1. reaction Mo(EtCp)2* + O* → Mo(EtCp)* + cyclo[C(CH2CH3)(O)CHCHCHCH]* on Mo(110): harmonic transition-state theory on r2SCAN+rVV10//rev-vdW-DF2 (remark: the same calculation in rev-vdW-DF2 missed its lab check on barriers; the saddle is only one stage's, and another may be higher; a lower path, on which other bonds change too, may exist; DFT didn't follow the whole path) log10 k_fwd (s⁻¹ per site, unit coverages) at 200 °C -20.8, log10 k_fwd (s⁻¹ per site, unit coverages) at 300 °C -15.0, log10 k_fwd (s⁻¹ per site, unit coverages) at 400 °C -10.9, log10 of the reverse rate constant in s⁻¹ at 300 °C, per site at unit coverages 0.0
2. methylated amorphous SiO2 (a model of SiOCH), with 2.8 Si-CH3 and 1.4 OH per nm², full inhibitor layer of (dimethylamino)trimethylsilane (bound by SiMe3(NMe2) + H* → SiC3H9* + C2H7N), 1.45 nm² cell, 0.7 molecules per nm²: r2SCAN+rVV10 (remark: another form might fill its gaps; one patch of a glass that a learned potential made; the slab may have a lower form) energy of the highest occupied electronic state of the slab with respect to the vacuum level -7.05 eV, E_LUMO of the slab relative to E_vac -1.24 eV
3. amorphous-phase InGaZnO4, Ga atom (bonded to 5 O; 3.56 Å from the defect) at an O vacancy holding two H (charge 0; as two H on metals; the missing O was bonded to 2 In and 1 Ga; nearest metals In at 2.0 Å, Ga at 2.0 Å, In at 2.9 Å, Ga at 3.6 Å and Ga at 3.9 Å): r2SCAN (remark: such values missed their lab check; a learned potential made the glass; includes a lasting rearrangement of the glass; the sign means little, as η is near 1) NQCC C_Q for Ga-71 -20.3 MHz, asymmetry η_Q of the quadrupole coupling tensor 0.93
4. chlorinated rutile TiO2(110), with 2.6 terminal Cl and 2.6 bridging Cl per nm²: PBEsol ΔSCF on r2SCAN+rVV10 geometries (remark: its lab check passed, but had no case like this; the substrate's Ti line converged slowly; its calibration, in a metal, may not carry over) Ti 2p3/2 binding energy (interior line, about 6 Å deep, referenced to the vacuum level, calibrated to one measured line) 463.78 eV